We ran Boltzmann equation in PET-MAD, on a structure that the potential relaxed and DFT didn't on orthorhombic RbSr$_{10}$SnSb$_9$ [Iba2, orthorhombic] (temperature: 300) and found that its mean lattice thermal conductivity κ$_L$ at 300 K (BTE, machine learning potential) is 0.36 W/m-K, its maximum directional lattice thermal conductivity κ$_{lat}$ at T = 300 K (BTE with MLIP force constants) is 0.38 W/m-K, its smallest eigenvalue of κ$_{lat}$ (ML potential, phonon BTE, T = 300 K) is 0.34 W/m-K, its lattice thermal conductivity anisotropy ratio κ$_{max}$/κ$_{min}$ at 300 K (BTE, machine-learned potential) is 1.13, its mean lattice contribution to the thermal conductivity at 300 K with all elements monoisotopic (Boltzmann equation, machine-learnt potential) is 0.36 W/m-K and its average phonon linewidth-to-frequency ratio at 300 K from the Boltzmann transport equation with a machine-learned interatomic potential is 4.26 %.

When monoclinic Ga$_3$Al$_5$O$_{12}$ [Pm, monoclinic] (temperature: 300) is calculated with Boltzmann equation in PET-MAD, on a structure that the potential relaxed and DFT didn't, the mean lattice thermal conductivity κ$_L$ at 300 K (BTE, machine learning potential) is 19.69 W/m-K, the maximum directional lattice thermal conductivity κ$_{lat}$ at T = 300 K (BTE with MLIP force constants) is 28.56 W/m-K, the smallest eigenvalue of κ$_{lat}$ (ML potential, phonon BTE, T = 300 K) is 13.07 W/m-K, the lattice thermal conductivity anisotropy ratio κ$_{max}$/κ$_{min}$ at 300 K (BTE, machine-learned potential) is 2.18, the mean lattice contribution to the thermal conductivity at 300 K with all elements monoisotopic (Boltzmann equation, machine-learnt potential) is 19.92 W/m-K and the average phonon linewidth-to-frequency ratio at 300 K from the Boltzmann transport equation with a machine-learned interatomic potential is 0.89 %.

When Na3Li3As2 [P21/m] (temperature: 300) is calculated with Boltzmann equation in PET-MAD, on a structure that the potential relaxed and DFT didn't, the mean lattice thermal conductivity κ$_L$ at 300 K (BTE, machine learning potential) is 1.34 W/m-K, the maximum directional lattice thermal conductivity κ$_{lat}$ at T = 300 K (BTE with MLIP force constants) is 1.73 W/m-K, the smallest eigenvalue of κ$_{lat}$ (ML potential, phonon BTE, T = 300 K) is 1.00 W/m-K, the lattice thermal conductivity anisotropy ratio κ$_{max}$/κ$_{min}$ at 300 K (BTE, machine-learned potential) is 1.72, the mean lattice contribution to the thermal conductivity at 300 K with all elements monoisotopic (Boltzmann equation, machine-learnt potential) is 1.34 W/m-K and the average phonon linewidth-to-frequency ratio at 300 K from the Boltzmann transport equation with a machine-learned interatomic potential is 4.40 %.

We ran Boltzmann equation in PET-MAD, on a structure that the potential relaxed and DFT didn't on LuBiIn2Mo2O12 [P2/c] (temperature: 300) and found that its mean lattice thermal conductivity κ$_L$ at 300 K (BTE, machine learning potential) is 2.01 W/m-K, its mean lattice contribution to the thermal conductivity at 300 K with all elements monoisotopic (Boltzmann equation, machine-learnt potential) is 2.02 W/m-K, its average phonon linewidth-to-frequency ratio at 300 K from the Boltzmann transport equation with a machine-learned interatomic potential is 3.73 %, its wave-like tunneling fraction of κ$_L$ at 300 K from the Boltzmann transport equation with a machine learning potential is 25.58 %, its 4-phonon scattering normalised by total scattering for heat-transporting modes at 300 K (phonon Boltzmann equation, MLFF) is 7.1 % and its MLIP-BTE mean free path Λ$_{50}$ at 50% thermal conductivity accumulation at 300 K is 11.8 nm.

We ran Boltzmann equation in PET-MAD, on a structure that the potential relaxed and DFT didn't on In2Te3S2 [C2/m] (temperature: 300) and found that its mean lattice thermal conductivity κ$_L$ at 300 K (BTE, machine learning potential) is 2.41 W/m-K, its maximum directional lattice thermal conductivity κ$_{lat}$ at T = 300 K (BTE with MLIP force constants) is 6.09 W/m-K, its smallest eigenvalue of κ$_{lat}$ (ML potential, phonon BTE, T = 300 K) is 0.35 W/m-K, its lattice thermal conductivity anisotropy ratio κ$_{max}$/κ$_{min}$ at 300 K (BTE, machine-learned potential) is 17.37, its mean lattice contribution to the thermal conductivity at 300 K with all elements monoisotopic (Boltzmann equation, machine-learnt potential) is 2.44 W/m-K and its average phonon linewidth-to-frequency ratio at 300 K from the Boltzmann transport equation with a machine-learned interatomic potential is 2.50 %.

When orthorhombic BaHfSe$_3$ [Pnma, orthorhombic] (temperature: 300) is calculated with Boltzmann equation in PET-MAD, on a structure that the potential relaxed and DFT didn't, the mean lattice thermal conductivity κ$_L$ at 300 K (BTE, machine learning potential) is 1.77 W/m-K, the maximum directional lattice thermal conductivity κ$_{lat}$ at T = 300 K (BTE with MLIP force constants) is 2.80 W/m-K, the smallest eigenvalue of κ$_{lat}$ (ML potential, phonon BTE, T = 300 K) is 1.19 W/m-K, the lattice thermal conductivity anisotropy ratio κ$_{max}$/κ$_{min}$ at 300 K (BTE, machine-learned potential) is 2.35, the mean lattice contribution to the thermal conductivity at 300 K with all elements monoisotopic (Boltzmann equation, machine-learnt potential) is 1.79 W/m-K and the average phonon linewidth-to-frequency ratio at 300 K from the Boltzmann transport equation with a machine-learned interatomic potential is 1.88 %.

We ran Boltzmann equation in PET-MAD, on a structure that the potential relaxed and DFT didn't on LiNbO2 [P63/mmc] (temperature: 300) and found that its mean lattice thermal conductivity κ$_L$ at 300 K (BTE, machine learning potential) is 13.16 W/m-K, its maximum directional lattice thermal conductivity κ$_{lat}$ at T = 300 K (BTE with MLIP force constants) is 17.51 W/m-K, its smallest eigenvalue of κ$_{lat}$ (ML potential, phonon BTE, T = 300 K) is 4.47 W/m-K, its lattice thermal conductivity anisotropy ratio κ$_{max}$/κ$_{min}$ at 300 K (BTE, machine-learned potential) is 3.91, its mean lattice contribution to the thermal conductivity at 300 K with all elements monoisotopic (Boltzmann equation, machine-learnt potential) is 13.25 W/m-K and its average phonon linewidth-to-frequency ratio at 300 K from the Boltzmann transport equation with a machine-learned interatomic potential is 2.33 %.

We ran Boltzmann equation in PET-MAD, on a structure that the potential relaxed and DFT didn't on tetragonal Be$_2$PtS$_3$ [P$\bar{4}$m2, tetragonal] (temperature: 300) and found that its mean lattice thermal conductivity κ$_L$ at 300 K (BTE, machine learning potential) is 42.36 W/m-K, its maximum directional lattice thermal conductivity κ$_{lat}$ at T = 300 K (BTE with MLIP force constants) is 56.77 W/m-K, its smallest eigenvalue of κ$_{lat}$ (ML potential, phonon BTE, T = 300 K) is 13.53 W/m-K, its lattice thermal conductivity anisotropy ratio κ$_{max}$/κ$_{min}$ at 300 K (BTE, machine-learned potential) is 4.19, its mean lattice contribution to the thermal conductivity at 300 K with all elements monoisotopic (Boltzmann equation, machine-learnt potential) is 43.97 W/m-K and its average phonon linewidth-to-frequency ratio at 300 K from the Boltzmann transport equation with a machine-learned interatomic potential is 0.37 %.